Calculated properties

## hexagonal diamond Si (P63/mmc), (0001) surface, 12.7 Å film, hydrogen-capped
PBE results
nucleus-to-nucleus film thickness excluding hydrogen atoms: 10.28 Å
smallest separation between two non-hydrogen atoms: 2.353 Å

## wurtzite SiGe (P63mc), (11-20) surface, 3.9 Å film, hydrogen-capped
PBEsol results
nucleus-to-nucleus film thickness excluding hydrogen atoms: 1.917 Å
smallest separation between two non-hydrogen atoms: 2.382 Å

## rhombohedral Ge1 Si3 (R3m), (11-20)-oriented surface, H-terminated 7.8 Å slab
PBEsol results
nucleus-to-nucleus film thickness excluding hydrogen atoms: 5.860 Å
smallest separation between two non-hydrogen atoms: 2.342 Å

## hexagonal-diamond Ge (P63/mmc), (11-20) surface, 8.0 Å film, hydrogen-capped
PBEsol results
nucleus-to-nucleus film thickness excluding hydrogen atoms: 5.927 Å
smallest separation between two non-hydrogen atoms: 2.437 Å

## zinc blende carborundum, (110)-oriented surface, H-terminated 15.5 Å slab
PBE results
nucleus-to-nucleus film thickness excluding hydrogen atoms: 13.94 Å
smallest separation between two non-hydrogen atoms: 1.879 Å

## monoclinic Ge3 Si1 Sn2 (Cm), (010)-oriented surface, H-terminated 4.3 Å slab
PBE results
nucleus-to-nucleus film thickness excluding hydrogen atoms: 2.522 Å
smallest separation between two non-hydrogen atoms: 2.413 Å

## rhombohedral Ge1 Si2 Sn1 (R3m), (11-20)-oriented surface, H-terminated 4.1 Å slab
PBEsol results
nucleus-to-nucleus film thickness excluding hydrogen atoms: 2.107 Å
smallest separation between two non-hydrogen atoms: 2.338 Å

## trigonal Ge3 Si2 Sn1 (P3m1), (11-20)-oriented surface, H-terminated 6.1 Å slab
r2SCAN results
nucleus-to-nucleus film thickness excluding hydrogen atoms: 4.329 Å
smallest separation between two non-hydrogen atoms: 2.386 Å

## BC8 elemental tin, (110)-oriented surface, H-terminated 8.4 Å slab
PBEsol results
nucleus-to-nucleus film thickness excluding hydrogen atoms: 7.979 Å
smallest separation between two non-hydrogen atoms: 2.781 Å

## wurtzite tin monocarbide, (10-10)-oriented surface, H-terminated 15.4 Å slab
PBEsol results
nucleus-to-nucleus film thickness excluding hydrogen atoms: 13.30 Å
smallest separation between two non-hydrogen atoms: 2.157 Å

## orthorhombic Ge2 Si3 Sn1 (Imm2), (010)-oriented surface, H-terminated 6.0 Å slab
PBEsol results
nucleus-to-nucleus film thickness excluding hydrogen atoms: 4.120 Å
smallest separation between two non-hydrogen atoms: 2.380 Å

## rhombohedral Ge1 Si1 Sn2 (R3m), (11-20)-oriented surface, H-terminated 4.3 Å slab
PBEsol results
nucleus-to-nucleus film thickness excluding hydrogen atoms: 2.098 Å
smallest separation between two non-hydrogen atoms: 2.388 Å

## trigonal Ge2 Si1 Sn1 (P3m1), (11-20)-oriented surface, H-terminated 4.2 Å slab
PBE results
nucleus-to-nucleus film thickness excluding hydrogen atoms: 2.173 Å
smallest separation between two non-hydrogen atoms: 2.407 Å

## rhombohedral Si3 Sn1 (R3m), (11-20)-oriented surface, H-terminated 8.1 Å slab
PBE results
nucleus-to-nucleus film thickness excluding hydrogen atoms: 6.377 Å
smallest separation between two non-hydrogen atoms: 2.361 Å

## trigonal Ge2 Si1 (P3m1), (11-20)-oriented surface, H-terminated 5.9 Å slab
PBEsol results
nucleus-to-nucleus film thickness excluding hydrogen atoms: 3.969 Å
smallest separation between two non-hydrogen atoms: 2.389 Å

## SnGe (P63mc), (10-10) surface, 3.7 Å film, hydrogen-capped
LDA results
nucleus-to-nucleus film thickness excluding hydrogen atoms: 1.178 Å
smallest separation between two non-hydrogen atoms: 2.590 Å